Simulation summary

With PBE0-D3(BJ) on r2SCAN+rVV10 geometries, we obtain for the reaction Si-O + H2O → Si-OH + H-O of one molecule with one Si-O bond in amorphous SiO2 of ordinary density, built by bond switching (at one 1.64 Å bond picked for a low product, with the attacked Si bonded to 4 O, and the leaving O to 2 Si at an angle of 143° to the bond) (remark: the same calculation in r2SCAN+rVV10 missed its lab check on reaction energies; the glass is a bond-switching model) an energy of the product minus that of the free molecule plus the empty glass of -0.88 eV. Calculations on the reaction N-H* + WCl5 → N-WCl4* + HCl on amorphous Si3N4, surface groups: 4.3 NH2/nm² + 4.3 NH/nm² (1.16 nm² cell) with r2SCAN+rVV10 (remark: not checked against measurements; its edge-sharing tetrahedra may be unusually reactive; one patch of a glass that a learned potential made; other bonds change too; the slab has a lower form) yield an energy change of reaction from isolated reactants to adsorbed products of -2.06 eV, a reaction energy from the separated reactants to the separated products of -1.94 eV and a ΔE_des (gaseous product) of 0.11 eV. Calculations on the dissociation of adsorbed CH3C(CH)OH into adsorbed CH2C(CH)OH and H on Ru(10-11) with RPBE//rev-vdW-DF2 (remark: not checked against measurements) yield a reaction energy with each species adsorbed separately of -0.25 eV. Calculations on the reaction CH3NHCH2* → CH3NHCH* + H* on W(110) with rev-vdW-DF2 (remark: not checked against measurements) yield a reaction energy with each species adsorbed separately of -0.44 eV. With r2SCAN+rVV10, we obtain for the reaction Na-O + H2O → Na-OH + H-O of one molecule with one Na-O bond in amorphous Na2Si2O5 (at one 2.23 Å bond picked as typical, with the attacked Na bonded to 5 O, and the leaving O to 1 Si and 3 Na at angles of 97°, 97° and 134° to the bond) (remark: this method missed its lab check on reaction energies; a learned potential made the glass; other bonds change too; the search is unsure in glasses with a metal; the attacked bond doesn't fully break) an energy of the product minus that of the free molecule plus the empty glass of 0.36 eV. Calculations on breakdown of COOH already adsorbed on iridium (111) into CO* and OH* with RPBE//rev-vdW-DF2 (remark: not checked against measurements) yield a reaction energy with each species adsorbed separately of -0.31 eV. With RPBE//rev-vdW-DF2, we obtain for the reaction CHCHCHCCHCHC* → CCHCHCCHCHC* + H* on Rh(211) (remark: not checked against measurements) a reaction energy with each species adsorbed separately of -0.56 eV. Calculations on the reaction CoCp(CO)2* + H* → Co(CO)2* + CpH* on Al/Co-terminated CoAl(110) with rev-vdW-DF2 (remark: this method puts whole depositions too far uphill; the program warned about an electronic state) yield a reaction energy with each species adsorbed separately of 0.13 eV. Calculations on the etch step *CuCl + *Cl → CuCl2(g) (the Cu is an adatom, and takes Cl from the terrace) on Cu(100) with 1.0 Cl/nm² on the terrace (1.01 nm² cell) with RPBE//r2SCAN+rVV10 (remark: not checked against measurements) yield an E_rxn to the adsorbed product state of -0.14 eV. Calculations on the reaction O-[C4H12NSi]* + HfCl4 → O-HfCl3* + [C4H12NSi]Cl* at a full inhibitor layer of bis(dimethylamino)dimethylsilane (bound by SiMe2(NMe2)2 + H* → SiC4H12N* + C2H7N; 2.0 per nm²), less one molecule per cell, on a-TiO2 with an OH site density of 4.1 sites/nm² (1.46 nm² cell) with r2SCAN+rVV10 (remark: not checked against measurements; one patch of a glass that a learned potential made) yield an energy change of reaction from isolated reactants to adsorbed products of -0.85 eV. Calculations on the etch step *MoBr2 + *Br → MoBr3(g) (the Mo is an adatom, and takes Br from the terrace) on Mo(110) with 3.6 Br/nm² on the terrace (1.12 nm² cell) with rev-vdW-DF2//r2SCAN+rVV10 (remark: not checked against measurements; other bonds change too) yield an E_rxn to the adsorbed product state of 0.47 eV. Calculations on the reaction Sc(CH3NCH2)(N(CH3)2)* → Sc(N(CH3)2)* + CH3NCH2* on Al/Sc-terminated Al3Sc(111) with rev-vdW-DF2 (remark: this method puts whole depositions too far uphill) yield a reaction energy with each species adsorbed separately of 0.20 eV. Calculations on CH2NH2(a) → CHNH2(a) + H(a) on NiSi(111)-Ni/Si with RPBE//rev-vdW-DF2 (remark: not checked against measurements) yield a reaction energy with each species adsorbed separately of -0.04 eV. With optB88-vdW//rev-vdW-DF2, we obtain for the reaction H2* + Br* → HBr* + H* on Si/Ti-terminated C54-TiSi2(131) (axes a < b < c) (remark: not checked against measurements) a reaction energy with each species adsorbed separately of 2.11 eV. With optB88-vdW//rev-vdW-DF2, we obtain for the dissociation step *C2H5 → *CH3 + *CH2 on the (0001) facet of Ti5Si3 terminated by both Si and Ti (remark: not checked against measurements; the program warned about an electronic state; its magnetic state may differ from rev-vdW-DF2's) a reaction energy with each species adsorbed separately of -0.53 eV. With optB88-vdW//rev-vdW-DF2, we obtain for CH3NHCHCH2(a) → CH3NHCCH2(a) + H(a) on CoSi(100)-Co/Si (remark: not checked against measurements) a reaction energy with each species adsorbed separately of 0.46 eV. With HSE06-D3(BJ)//r2SCAN+rVV10, we obtain for the reaction AsH2* + H* → AsH* + H2(g) (elimination from an adsorbed fragment; the group's H leaves with the other site's H) at two neighbouring rebonded atoms at a step's foot (Si-AsH2 and Si-H) on 2×1-reconstructed Si(001) with rebonded SB steps, otherwise H-terminated (4.73 nm² cell) (remark: not checked against measurements) a best-site reaction energy, products separated of 1.23 eV. With HSE06-D3(BJ)//r2SCAN+rVV10, we obtain for the reaction N-H* + B2H6 → N-B2H5* + H2 on amorphous Si2N2O substrate exposing 1.7 NH2, 3.4 OH and 3.4 NH sites per square nanometer (1.18 nm² cell) (remark: not checked against measurements; its edge-sharing tetrahedra may be unusually reactive; one patch of a glass that a learned potential made; other bonds change too; the slab has a lower form) an energy change of reaction from isolated reactants to adsorbed products of -0.70 eV, a reaction energy from the separated reactants to the separated products of -0.62 eV and a ΔE_des (gaseous product) of 0.09 eV. Calculations on the reaction BuPO3H2 → C4H10O3P* + H* (by C-H scission; BuPO3H2 = butylphosphonic acid) on bare Pt(111) (1.07 nm² cell) with rev-vdW-DF2//r2SCAN+rVV10 (remark: not checked against measurements; its electronic state is in doubt) yield an energy change of reaction from isolated reactants to adsorbed products of -1.13 eV. With optB88-vdW//rev-vdW-DF2, we obtain for the reaction SiIN(CH3)2* → N(CH3)2* + SiI* on Si-terminated TaSi2(10-12) (remark: not checked against measurements) a reaction energy with each species adsorbed separately of -0.22 eV. Calculations on the reaction [C2H5O]* + Hf(NMe2)4 → NMe2* + [C2H5O]Hf(NMe2)3 (Hf(NMe2)4 = tetrakis(dimethylamido)hafnium) at a full inhibitor layer of ethanol (bound by EtOH + OH* → C2H5O* + H2O; 5.4 per nm²) on a-Al2O3 with an OH site density of 7.2 sites/nm² (1.11 nm² cell) with optB88-vdW//r2SCAN+rVV10 (remark: not checked against measurements; one patch of a glass that a learned potential made; the separated products may be too high; the slab has a lower form) yield a reaction energy from the separated reactants to the separated products of 0.94 eV. With rev-vdW-DF2 on r2SCAN+rVV10 geometries, we obtain for the reaction P=O + HF → P(F)-OH of one molecule with one P=O bond in phosphosilicate glass (PSG) with P:Si = 1:8 (Si32P4O74 model) (lowest found in a search over such bonds) (remark: the same calculation in r2SCAN+rVV10 missed its lab check on reaction energies; the glass is a bond-switching model) an energy of the product minus that of the free molecule plus the empty glass of -0.32 eV. With RPBE//r2SCAN+rVV10, we obtain for the reaction Bi (adatom) + Ge (top layer) → Bi (top layer) + Ge (adatom) (an adatom's exchange into the top layer) on bare Ge(001)-2×1 surface (2.56 nm² cell) (remark: not checked against measurements) a ΔE_rxn of 0.00 eV. Calculations on the reaction Cl* + H* → HCl(g) (recombinative desorption) at the two atoms of one dimer (Ge-Cl and Ge-H) on otherwise clean Si(001)-2×1, with its top three layers of Ge (2.36 nm² cell) with r2SCAN+rVV10 (remark: not checked against measurements) yield an energy of reaction to the separated products of 1.88 eV, a reaction energy ΔE before by-product desorption, products adsorbed of 1.88 eV and a desorption energy of the volatile product of 0.00 eV. Calculations on CH3C(CH)NCHCHN(a) → CH3C(C)NCHCHN(a) + H(a) on NiAl(110)-Al/Ni with rev-vdW-DF2 (remark: not checked against measurements) yield a reaction energy with each species adsorbed separately of 0.23 eV. With rev-vdW-DF2, we obtain for Al(C2H5)F2(a) → Al(C2H5)F(a) + F(a) on IrAl(110)-Al/Ir (remark: this method puts whole depositions too far uphill) a reaction energy with each species adsorbed separately of 0.69 eV. With optB88-vdW//rev-vdW-DF2, we obtain for the reaction Hf(cyclo[CCHCHCHCH])* → Hf* + cyclo[CCHCHCHCH]* on Si-terminated HfSi(210) (axes b < c < a) (remark: this method puts whole depositions too far uphill) a reaction energy with each species adsorbed separately of 1.14 eV. With r2SCAN+rVV10, we obtain for the reaction Si-O + H2O → Si-OH + H-O of one molecule with one Si-O bond in H-free amorphous silicon oxycarbide with 9 at.% C (Si42C10O64 model) (at one 1.67 Å bond picked for a low transition state, with the attacked Si bonded to 4 O, and the leaving O to 2 Si at an angle of 133° to the bond) (remark: this method missed its lab check on reaction energies; the glass is a bond-switching model) an energy of the product minus that of the free molecule plus the empty glass of -1.63 eV. With rev-vdW-DF2, we obtain for the transfer of SiI2 from adsorbed cyclo[CH(SiI2)CHCHCHCH] to the Si-terminated TiSi(210) surface (axes b < c < a) to leave adsorbed cyclopentadienyl (remark: not checked against measurements; a bond is so stretched that an adsorbate may be little more than its pieces) a reaction energy with each species adsorbed separately of -0.38 eV. With RPBE//rev-vdW-DF2, we obtain for the formation of Ti(N(CH3)2)2Cl* and AlCl4* from Ti(N(CH3)2)2Cl2* and AlCl3* on the Al termination of γ-TiAl(110) (remark: this method puts whole depositions too far uphill) a reaction energy with each species adsorbed separately of 0.36 eV. With r2SCAN+rVV10//rev-vdW-DF2, we obtain for SiCl* + H* → Si* + HCl* on Ni2Si(100) (δ phase, Ni termination, cell axes b < a < c) (remark: not checked against measurements; the surface itself rearranges) a reaction energy with each species adsorbed separately of 0.89 eV. Calculations on the etch step *AlF + *N + HF(g) + H2O(g) → *AlF-F + *N-H + H2O(g) (HF splitting its H-F bond over AlF and N, with H2O as the proton's relay) on AlN(0001), with three F for every four top Al atoms (at a site with one N that starts bonded to Al at 1.91, Al at 1.93, Al at 1.94 and Al at 1.95 Å, 1.00 nm² cell) with HSE06-D3(BJ)//r2SCAN+rVV10 (remark: not checked against measurements; other bonds change too; the polar slab has an unscreened field; the product isn't quite the equation's) yield a reaction energy from separated reactants to separated products of -0.35 eV and a ΔE (separated reactants → adsorbed products) of -2.87 eV.